Computed values

MnPO4 (Cmcm), +2% biaxial strain in the (001) plane | DFT (r2SCAN) (remark: doubtful: it includes the strain energy of another functional's geometry) | energy difference ΔE with respect to the unstrained lattice 13.53 meV atom⁻¹
Zr5C2N3 (R-3m, No. 166) | DFT-PBE | DOS within ~0.2 eV of EF 0.254 states/eV per atom
HfMg2SiO6 (R3, No. 146) | DFT-PBE | formation enthalpy -2.87 eV atom⁻¹
HgCd6PbSe8 (Pm, No. 6), ε_biax = +1.5% in the (001) plane | HSE06@PBE | theoretical lowest direct bandgap 1.501 eV
HfSnO4 (P-42_1m, No. 113) | DFT (r2SCAN) | ρ 8.126 g/cm^3 | average distance from each atom to its closest neighbor 2.065 Å | unit cell dimension a 4.792 Å | unit-cell edge length c 6.427 Å | ⟨d⟩ from the Hf site to its 6 NNs 2.079 Å
Mo4FeCoB4 (P4/m) | PW91 | DOS within ~0.2 eV of EF 0.554 states/eV per atom | DOS spin polarization near EF -20.00 % | largest atomic spin magnetic moment 1.827 Bohr magnetons
GaAl3P2As2 (Fmm2, No. 42) | DFT-PBE | formation enthalpy -0.51 eV atom⁻¹
Sb8Se3S (P3m1, No. 156) | DFT (LDA) (remark: doubtful: it includes the strain energy of another functional's geometry) | formation enthalpy -0.15 eV atom⁻¹
NbSn3S6Se2 (Cm) | MACE-MPA-0 (machine-learned potential) | B0 34 GPa
ZrHf4Se10 (P-3m1, No. 164), ε_biax = -2.4% in the (0001) plane | rev-vdW-DF2 | energy difference ΔE with respect to the unstrained lattice 13.22 meV atom⁻¹ | mean in-plane stress (negative in compression) -3.481 GPa
tetragonal zirconium trialuminide, ε_biax = +2% in the (001) plane | DFT (LDA) | DOS within ~0.2 eV of EF 0.290 states/eV per atom
CuPt-ordered In2PAs (R3m), +2% biaxial strain in the (0001) plane, other dimensions held | GFN1-xTB (tight binding) | energy difference ΔE with respect to the unstrained lattice 8.886 meV atom⁻¹ | mean in-plane stress (negative in compression) 2.503 GPa